Computed values

otherwise clean InN(10-10), reaction H* + H* → H2(g) (recombinative desorption) at two top atoms that face each other across a trough (In-H and N-H), 1.61 nm² cell
functional: HSE06-D3(BJ)//r2SCAN+rVV10
remark: r2SCAN+rVV10 missed its lab check on barriers
energy barrier: 1.62 eV
ΔE‡_rev (adsorbed products): 0.06 eV
effective energy barrier including the desorption step (largest climb from any state to any later state): 1.73 eV

clean monoclinic ZrO2 (-111) surface, reaction TiCl4 → TiCl3* + Cl* (dissociative adsorption), computational cell spanning 1.33 nm^2
functional: HSE06-D3(BJ)//r2SCAN+rVV10
remark: r2SCAN+rVV10 missed its lab check on barriers
intrinsic activation energy (adsorbed state to transition state): 0.28 eV
barrier height measured from the separated reactants: -3.11 eV
reverse activation energy: 0.27 eV

hydroxylated wurtzite ZnO(0001), with 5.6 bridging OH per nm², reaction OH* + tBuOH → OtBu* + H2O (surface group's replacement), 1.08 nm² cell
functional: r2SCAN+rVV10
remark: not checked against measurements; no saddle was found; the barrier from the intact adsorbed state is unknown; the polar slab has an unscreened field; the product isn't quite the equation's
activation energy relative to the initial point of the path: 0.00 eV
effective energy barrier including the desorption step (largest climb from any state to any later state): 1.38 eV

clean GaN(10-10), reaction Al(CH3)3(g) → Al(CH3)2* + CH3* (dissociative adsorption; Al(CH3)2 goes to the N atom and CH3 to the Ga atom) at two top atoms that face each other across a trough (bare Ga and bare N), 1.32 nm² cell
functional: HSE06-D3(BJ)//r2SCAN+rVV10
remark: r2SCAN+rVV10 missed its lab check on barriers
ΔE‡ (from the adsorbed state): 0.08 eV
ETS − E(separated reactants): -2.20 eV
reverse activation energy: 0.40 eV

α-cristobalite SiO2(101) with 4.9 F per nm², ligand transfer F* + HfCl4 → Cl* + HfFCl3, which hands Cl to a top Si atom (originally bonded to 3 O and 1 F), 1.63 nm² cell
functional: HSE06-D3(BJ)//r2SCAN+rVV10
remark: r2SCAN+rVV10 missed its lab check on barriers; a higher saddle may lie on the way
barrier height measured from the adsorbed state: 1.05 eV
ETS − E_separated reactants: 0.55 eV
barrier for the reverse step, starting from the adsorbed products: 0.79 eV
overall activation barrier including product desorption (maximum energy increase from any state to a subsequent one): 1.05 eV

Ge(110) with a monolayer of H (one on each outermost Ge atom), etch step Cl2(g) → Cl (on a further Ge) + Cl (on the site's own Ge), with the surface's Ge-Ge and Ge-Ge parted, and Ge-H formed (the first reaction of Cl2 near the Ge-Ge chain bond of (*Ge)(*GeH)2GeH), lateral cell size: 1.36 nm²
functional: r2SCAN+rVV10
remark: this method missed its lab check on barriers; a lower path may exist; another bond may react more easily
barrier height ΔE‡ above the adsorbed pre-reaction complex: 0.75 eV
energy of the transition state with respect to the infinitely separated reactants: 0.52 eV
reverse activation energy: 1.75 eV

β-Si3N4(0001) with 6.0 F and 6.0 NH per nm², ligand transfer F* + AlCl3 → Cl* + AlFCl2, which hands Cl to a top Si atom (originally bonded to 3 N and 1 F), 1.50 nm² cell
functional: r2SCAN+rVV10
remark: this method missed its lab check on barriers; a higher saddle may lie on the way; the saddle covers only part of the step; the saddle may be that of another motion
barrier height measured from the adsorbed state: 1.00 eV
ETS − E_separated reactants: -0.05 eV
barrier for the reverse step, starting from the adsorbed products: 0.67 eV
overall activation barrier including product desorption (maximum energy increase from any state to a subsequent one): 1.47 eV

chlorine-passivated germanium (001) surface with 2×1 periodicity, reaction GeCl2(g) + Cl* → GeCl3* (insertion in a surface bond) at a surface Sn atom next to Ge, 2.56 nm² simulation cell
functional: ωB97M-V//r2SCAN+rVV10
remark: not checked against measurements
ΔE‡ (from the adsorbed state): 0.53 eV
ETS − E(separated reactants): 0.10 eV
reverse activation energy: 0.81 eV
energetic span of the reaction path (largest rise from any state to a later one): 0.53 eV

otherwise unpassivated GaSb(110) surface, reaction AsH2C(CH3)3(g) + CH3* → AsHC(CH3)3* + CH4(g) (exchange with a surface group; the molecule's H atom bonds to the surface group's C atom, and the rest of the molecule stays on the surface) at a surface Ga atom, adjacent Sb-H group, surface supercell of 1.58 nm²
functional: HSE06-D3(BJ)//r2SCAN+rVV10
remark: not checked against measurements
ΔE‡ (from the adsorbed state): 1.32 eV
ETS − E(separated reactants): -0.01 eV
ΔE‡_rev (adsorbed products): 1.35 eV

α-phase Al2O3(0001) surface after hydroxylation, with an areal density of bridging OH of 15.3 nm⁻², reaction CoCp(CO)2 → Co(C5H5)(CO)* + CO (neutral ligand's displacement), 1.37 nm² simulation cell
functional: r2SCAN+rVV10
remark: not checked against measurements; a spin crossing wasn't calculated; a structure isn't fully relaxed; its electronic state is in doubt
ΔE‡ (from the adsorbed state): 1.83 eV
ETS − E(separated reactants): 1.01 eV
ΔE‡_rev (adsorbed products): 0.16 eV

anatase TiO2(101), bare, reaction MeOH → OMe* + H* (dissociative adsorption), computational cell spanning 1.16 nm^2
functional: r2SCAN+rVV10
remark: this method missed its lab check on barriers
intrinsic activation energy (adsorbed state to transition state): 0.65 eV
barrier height measured from the separated reactants: -0.52 eV
reverse activation energy: 0.40 eV

diamond(100)-2×1 with two H per surface dimer, one on each atom, etch step (*C)CH3 + H(g) → *C• + CH4(g) (H• breaking the last C-C back bond; once the site has reacted with 2 H2), in-plane supercell area: 1.01 nm2
functional: ωB97M-V//r2SCAN+rVV10 with a CCSD(T) cluster correction
remark: this method missed its lab check on barriers; semilocal DFT tends to lower or remove radicals' barriers
barrier height measured from the adsorbed state: 0.61 eV
ETS − E_separated reactants: 0.62 eV
overall activation barrier including product desorption (maximum energy increase from any state to a subsequent one): 0.62 eV

clean Cu(110), reaction N2H4 → NH2* + NH2* (dissociative adsorption), 1.08 nm² simulation cell
functional: rev-vdW-DF2//r2SCAN+rVV10
remark: r2SCAN+rVV10 missed its lab check on barriers; a structure isn't fully relaxed
ΔE‡ (from the adsorbed state): 0.78 eV
ETS − E(separated reactants): -0.46 eV
reverse activation energy: 2.35 eV

(2×1)-reconstructed Si(001) slab with the remaining surface sites capped by H atoms, reaction GeH3SiH3(g) → GeH3* + SiH3* (dissociative adsorption) at the two atoms of one dimer (bare Si and bare Si), computational cell spanning 2.36 nm^2
functional: rev-vdW-DF2//r2SCAN+rVV10
remark: r2SCAN+rVV10 missed its lab check on barriers; a lower path may exist
intrinsic activation energy (adsorbed state to transition state): 0.85 eV
barrier height measured from the separated reactants: 0.29 eV
reverse activation energy: 2.83 eV
overall reaction barrier, taken as the largest uphill energy difference from any earlier to any later state: 0.85 eV

a-GeSe, reaction Ge-Ge + CH3OH → Ge-OCH3 + H-Ge of one molecule with one Ge-Ge bond, reaction at the bond whose TS lies lowest of those examined
functional: r2SCAN+rVV10
remark: barely checked against measurements; a learned potential made the glass; probably about 0.2 eV too low, to judge by coupled cluster on molecules; a higher saddle may lie on the way
activation energy relative to the molecule's lowest-energy state next to the bond: 0.64 eV

amorphous CaMgSi2O6, reaction Ca-O + NH3 → Ca-NH2 + H-O of one molecule with one Ca-O bond, at one 2.31 Å bond picked for a low transition state and for a low product, with the attacked Ca bonded to 6 O, and the leaving O to 1 Si and 2 Ca at angles of 108° and 132° to the bond
functional: rev-vdW-DF2 on r2SCAN+rVV10 geometries
remark: barely checked against measurements; a learned potential made the glass; other bonds change too; probably about 0.2 eV too low, to judge by coupled cluster on molecules; the search is unsure in glasses with a metal; includes the molecule's move from another atom, where it may react more easily; the attacked bond doesn't fully break
activation energy relative to the molecule's lowest-energy state next to the bond: 1.10 eV

clean monoclinic HfO2 (-111) surface, reaction N2H4 → NHNH2* + H* (dissociative adsorption), computational cell spanning 1.31 nm^2
functional: RPBE//r2SCAN+rVV10
remark: r2SCAN+rVV10 missed its lab check on barriers; a higher saddle may lie on the way
intrinsic activation energy (adsorbed state to transition state): 0.80 eV
barrier height measured from the separated reactants: -0.15 eV
reverse activation energy: 0.00 eV

clean GaAs(110), reaction AsH3(g) → AsH2* + H* (dissociative adsorption; AsH2 goes to the Ga atom and H to the P atom) at two bonded surface atoms (bare Ga and bare P), 1.35 nm² cell
functional: HSE06-D3(BJ)//r2SCAN+rVV10
remark: r2SCAN+rVV10 missed its lab check on barriers; the saddle may be that of another motion
energy barrier measured from an intermediate: 1.04 eV
ETS − E(separated reactants): 0.07 eV
barrier for the back reaction out of an intermediate: 0.42 eV

LaCl3(10-10), ligand transfer Cl* + H(Me2amd) → Me2amd* + HCl (Me2amd = N,N'-dimethylacetamidinate), which hands Me2amd to a top La atom (originally bonded to 8 Cl), 1.96 nm² cell
functional: RPBE//r2SCAN+rVV10
remark: r2SCAN+rVV10 missed its lab check on barriers; a lower path may exist
barrier height measured from the adsorbed state: 1.66 eV
ETS − E_separated reactants: 1.35 eV
barrier for the reverse step, starting from the adsorbed products: 0.12 eV
overall activation barrier including product desorption (maximum energy increase from any state to a subsequent one): 1.66 eV

clean InAs(110), reaction Bi(CH3)3(g) → Bi(CH3)2* + CH3* (dissociative adsorption; Bi(CH3)2 goes to the As atom and CH3 to the In atom) at two bonded surface atoms (bare In and bare As), 1.57 nm² cell
functional: HSE06-D3(BJ)//r2SCAN+rVV10
remark: r2SCAN+rVV10 missed its lab check on barriers; a higher saddle may lie on the way; a lower path may exist
ΔE‡ (from the adsorbed state): 1.48 eV
ETS − E(separated reactants): 0.38 eV
reverse activation energy: 1.93 eV
energetic span of the reaction path (largest rise from any state to a later one): 1.48 eV

zinc-blende ZnS(110) bearing a full H2S layer (one per top Zn) that is one-third dissociated to SH and H, reaction S-H* + Si2Cl6 → S-Si(SiCl3)Cl2* + HCl (first ligand exchange; SiCl3 = trichlorosilyl), 1.22 nm² simulation cell
functional: RPBE//r2SCAN+rVV10
remark: r2SCAN+rVV10 missed its lab check on barriers; the reference surface relaxed to a lower form
ΔE‡ (from the adsorbed state): 0.95 eV
ETS − E(separated reactants): 1.43 eV
ΔE‡_rev (adsorbed products): 0.61 eV
effective energy barrier including the desorption step (largest climb from any state to any later state): 1.43 eV

a-GeSe2, reaction Ge-Se + H2O → Ge-OH + H-Se of one molecule with one Ge-Se bond, reaction at the bond whose TS lies lowest of those examined
functional: PBE0-D3(BJ) on r2SCAN+rVV10 geometries
remark: barely checked against measurements; a learned potential made the glass; probably about 0.2 eV too low, to judge by coupled cluster on molecules
activation energy relative to the molecule's lowest-energy state next to the bond: 0.80 eV

(100) facet of HfF4, ligand transfer F* + SnCl4 → Cl* + SnFCl3, which hands Cl to a top Hf atom (originally bonded to 6 F), in-plane supercell area: 1.52 nm2
functional: HSE06-D3(BJ)//r2SCAN+rVV10
remark: r2SCAN+rVV10 missed its lab check on barriers; a higher saddle may lie on the way
barrier height measured from the adsorbed state: 0.46 eV
ETS − E_separated reactants: -0.25 eV
barrier for the reverse step, starting from the adsorbed products: 0.06 eV
overall activation barrier including product desorption (maximum energy increase from any state to a subsequent one): 1.29 eV

TiN(111) surface with every next-layer N site occupied by NH, reaction N-TiCl3* + H → N-TiCl2* + HCl (ligand's removal by a hydrogen atom; following N-H* + TiCl4 → N-TiCl3* + HCl; the grafted Ti is bonded to one N and two NH of the surface), 0.93 nm² simulation cell
functional: rev-vdW-DF2//r2SCAN+rVV10
remark: not checked against measurements
ΔE‡ (from the adsorbed state): -0.06 eV
ETS − E(separated reactants): -0.22 eV
ΔE‡_rev (adsorbed products): 1.96 eV
effective energy barrier including the desorption step (largest climb from any state to any later state): 0.43 eV

six-coordinate site of α-AlF3(01-12), ligand transfer F* + SiCl(CH3)3 → Cl* + SiF(CH3)3, which hands Cl to a top Al atom (originally bonded to 6 F), in-plane supercell area: 1.92 nm2
functional: RPBE//r2SCAN+rVV10
remark: r2SCAN+rVV10 missed its lab check on barriers; a higher saddle may lie on the way; a lower path may exist; the barrier may be largely the molecule's release from another site
barrier height measured from the adsorbed state: 2.25 eV
ETS − E_separated reactants: 2.22 eV
barrier for the reverse step, starting from the adsorbed products: 1.47 eV

a-HfSiO4, reaction Si-O + CH3OH → Si-OCH3 + H-O of one molecule with one Si-O bond, reaction at the bond whose TS lies lowest of those examined
functional: r2SCAN+rVV10
remark: barely checked against measurements; a learned potential made the glass; probably about 0.2 eV too low, to judge by coupled cluster on molecules; the search is unsure in glasses with a metal; the molecule may have easier ways to react; the attacked bond doesn't fully break; includes the molecule's move from another atom, where it may react more easily
activation energy relative to the molecule's lowest-energy state next to the bond: 1.41 eV

stepped silicon (001)-(2×1) surface, rebonded SB edge structure, all other surface sites capped by H, reaction Br* + H* → HBr(g) (recombinative desorption) at the two atoms of the upper terrace's last dimer (Si-Br and Ge-H), 4.73 nm² simulation cell
functional: RPBE//r2SCAN+rVV10
remark: r2SCAN+rVV10 missed its lab check on barriers; a lower path may exist; no saddle was found
energy barrier: 2.10 eV

a-Si2N2O (1.7 NH2 nm⁻², 3.4 OH nm⁻², 3.4 NH nm⁻²), etch step (*N)(*O)2Si(NH2) + HF(g) → (*O)2SiF(NH2) + *NH (HF breaking the Si-N back bond, with a neighbouring group of the surface as the proton's relay), 1.18 nm² slab cell, reaction at the Si with starting bonds of 1.63 and 1.64 Å to O and 1.71 and 1.72 Å to N, of which the 1.72 Å one is cleaved
functional: HSE06-D3(BJ)//r2SCAN+rVV10
remark: r2SCAN+rVV10 missed its lab check on barriers; its edge-sharing tetrahedra may be unusually reactive; one patch of a glass that a learned potential made; one site of one small amorphous model; the saddle covers only part of the step; the surface is metastable, as it has a lower form
barrier height ΔE‡ above the adsorbed pre-reaction complex: 0.72 eV
energy of the transition state with respect to the infinitely separated reactants: -0.20 eV
reverse energy barrier ΔE‡ relative to an intermediate: 0.34 eV

hydroxylated bixbyite In2O3(111) with 3.4×10¹⁴ cm⁻² bridging OH groups, reaction O-H* + MgCp2 → O-Mg(C5H5)* + CpH (first ligand exchange), 1.78 nm² simulation cell
functional: HSE06-D3(BJ)//r2SCAN+rVV10
remark: r2SCAN+rVV10 missed its lab check on barriers; a higher saddle may lie on the way; a lower path may exist
ΔE‡ (from the adsorbed state): 1.50 eV
ETS − E(separated reactants): -0.35 eV
ΔE‡_rev (adsorbed products): 1.50 eV
effective energy barrier including the desorption step (largest climb from any state to any later state): 1.50 eV

a-Hf2Si2O5N2, reaction Si-O + H2 → Si-H + H-O of one molecule with one Si-O bond, at one Si–O bond, 1.61 Å long, picked to give a low transition state, the attacked Si bound to 3 O and 1 N and the leaving O bound to 1 Si and 1 Hf at 97° to the bond
functional: PBE0-D3(BJ) on r2SCAN+rVV10 geometries
remark: barely checked against measurements; a learned potential made the glass; other bonds change too; probably about 0.2 eV too low, to judge by coupled cluster on molecules; the search is unsure in glasses with a metal; includes the molecule's move from another atom, where it may react more easily; the attacked bond doesn't fully break; a higher saddle may lie on the way
activation energy relative to the molecule's lowest-energy state next to the bond: 0.82 eV

bare GaAs(110) slab, etch step *GaCl2 + Cl2(g) → *GaCl2-Cl + Cl (on 1 As), where Cl is shared with Ga (Cl2 splitting its Cl-Cl bond; once the site has reacted with 2 Cl2), lateral cell size: 1.35 nm²
functional: rev-vdW-DF2//r2SCAN+rVV10
remark: not checked against measurements; a barrierless path may exist; a higher saddle may lie on the way; a lower path may exist; the molecule first splits at other atoms; the saddle covers only a later part of the step
barrier height above the first point on the reaction path: 0.22 eV
energy of the transition state with respect to the infinitely separated reactants: -2.93 eV

a-InGaZnO4, reaction In-O + H2S → In-SH + H-O of one molecule with one In-O bond, one representative bond of length 2.12 Å between the attacked In (bound to 5 O) and the departing O (bound to 4 In, at 90°, 99° and 117° to the bond)
functional: r2SCAN+rVV10
remark: barely checked against measurements; a learned potential made the glass; other bonds change too; probably about 0.2 eV too low, to judge by coupled cluster on molecules; the search is unsure in glasses with a metal; includes the molecule's move from another atom, where it may react more easily; the attacked bond doesn't fully break
activation energy relative to the molecule's lowest-energy state next to the bond: 0.55 eV